Calculated properties

Mn₄TaS₈ in P1 was studied in r2SCAN, where its cell volume per atom equals 19.9 Å^3/atom.